DFT results

At the PBE+D3(BJ) level, 2H-WSSe (space group P63mc) shows a volume of 18.5 Å³ per atom.